Simulation summary

Task: estimate the PBEsol+DMFT result for Pb substituting for Ti in ilmenite NiTiO3 in R-3 (1 in 8) (remark: not the ground state).
Answer: long-time d-shell moment in the paramagnet (maximum over sites) 1.866 Bohr magnetons and largest instantaneous d-electron local moment 1.904 Bohr magnetons